Computed values

| Compound | System | Functional | Remark | max. Hirshfeld spin on one terminal H atom at the central Si | Hirshfeld spin population on the N,N'-dimethylacetamidinato ligand |
|---|---|---|---|---|---|
| gaseous SiH3(Me-amd)⁻ | doublet, anion of: (N,N'-dimethylacetamidinato)silane | ωB97X-D3(BJ) | the ion is at best metastable | 0.01 | 0.94 |